compound, case, method, remark, result
Pt(111) without adsorbates, "one impact of a neutral 6.8 eV Xe atom, incident at 30° from the normal, on a line that passes 1.91 Å from Pt at the top and 0.58 Å from Pt at the top, slab at 0 K, at the moment of the greatest force on the projectile", r²SCAN molecular dynamics, "one trajectory, not a mean", instantaneous force on the projectile 11.4 eV/Å; projectile distance to the closest platinum atom 2.17 angstrom; projectile depth d below the host's uppermost atom (d < 0 above it) -1.66 angstrom; kinetic energy carried by the projectile 1.50 eV
W(100) without adsorbates, "one impact of a neutral 15 eV He atom, incident along the normal, on a line that passes 1.19 Å from W at the top and 1.11 Å from W 1.5 Å below the top, slab at 0 K, at the moment of the greatest force on the projectile", r²SCAN molecular dynamics, "one trajectory, not a mean", instantaneous force on the projectile 35.9 eV/Å; projectile distance to the closest tungsten atom 1.22 angstrom; projectile depth d below the host's uppermost atom (d < 0 above it) -0.07 angstrom; kinetic energy carried by the projectile 4.17 eV
Si(100)-2×1 fully covered by H-Si-Si-H dimers, "one impact of a neutral 50 eV Ar atom, incident along the normal, on a line that passes 1.92 Å from Si 1.2 Å below the top and 0.14 Å from Si 2.5 Å below the top, slab at 0 K, at the moment of the greatest force on the projectile", r²SCAN molecular dynamics, "one trajectory, not a mean", instantaneous force on the projectile 70.9 eV/Å; projectile distance to the closest silicon atom 1.38 angstrom; kinetic energy carried by the projectile 16.10 eV